DFT results

rhodium(III) phosphate(010) surface (Pnma, No. 62) | r2SCAN meta-GGA | E_surf 0.8 J m⁻²
BaHgTe2(410) surface (Pa-3, No. 205) | r²SCAN+rVV10 (remark: perhaps lowered by a distortion) | E_surf 0.4 J m⁻²
Al(NH3)PO4(2-1-11) surface (P3, No. 143) | r²SCAN+D4 | E_surf 1.1 J m⁻²
AgAuSe(11-2) surface (C2/m, No. 12) | r2SCAN meta-GGA | E_surf 0.3 J m⁻²
NiCuSb2(10-10) surface (P-3m1, No. 164), no spin | r2SCAN meta-GGA | E_surf 0.7 J m⁻²
A15 Mo3Al(221) surface | DFT (PBEsol) | E_surf 3.3 J m⁻²
ordered K0.5Li0.5Ba0.5Ca0.5H3(111) surface (F-43m, No. 216) | r2SCAN meta-GGA (remark: may be polar) | E_surf 0.5 J m⁻²
omeiite (OsAs2) (Pnnm, No. 58), (101) slab | r2SCAN meta-GGA | E_surf 1.5 J m⁻²
NaLa7Zr6N14(10-11) surface (R-3, No. 148) | r2SCAN meta-GGA | E_surf 1.0 J m⁻²
cobalt mononitride(210) surface (P4_2/mnm, No. 136) | r2SCAN meta-GGA | E_surf 1.4 J m⁻²
Mg3In4Se9(42-3) surface (C2, No. 5) | r²SCAN+rVV10 | E_surf 0.6 J m⁻²
PdHf7O16 (Cc), (021) surface | r2SCAN meta-GGA | E_surf 1.6 J m⁻²
Sc2MgN(10-12) surface (P6_3/mmc, No. 194) | r2SCAN meta-GGA | E_surf 1.3 J m⁻²
NiAl5O9 (Cc), (010) surface | r²SCAN+U | E_surf 2.1 J m⁻²
YRhO3(001) surface (Pnma, No. 62) | r2SCAN meta-GGA (remark: may be polar) | E_surf 2.1 J m⁻²
CuHgSeBr(010) surface (Pmma, No. 51) | r²SCAN+rVV10 | E_surf 0.3 J m⁻²